formula	space group	lab value	method	result
LaSF	P4/nmm	refractive index 2.06 (tetragonal, PbFCl type, least principal value, immersion)	M08-HX	strong-absorption onset (α = 10 μm⁻¹) 5.745 eV; R at 589 nm 14.04 %; real part of the complex refractive index at 589 nm 2.199; imaginary part of the refractive index at 589 nm 0.000; real part of the complex refractive index at 193 nm 3.089; imaginary part of the refractive index at 193 nm 0.251
BaAgPS₄	I4̄	-	B3LYP	computed energy band gap 3.86 eV